DFT results

With GGA-PBEsol, we obtain for CdSn2SSe2 [P3m1] (on the lattice of PbSn2SSe2) (remark: doubtful: the gap is so narrow that the bands may be inverted) a mean electron mass of 0.24 m_e.